[hybrid DFT (HSE06)] trigonal Lu3TeS2 [P-3m1], lattice fixed to that of La3TeS2: computed bandgap energy = 0.0 eV
[DFT (PBEsol)] orthorhombic Hf2CaSrO6 [Pmc21]: incompressibility = 163 GPa